Cu2S4SiSr (100) (space group I-42m, No. 121), slab thickness = 12.3 Å by PBEsol → surface energy σ 0.4 J/m2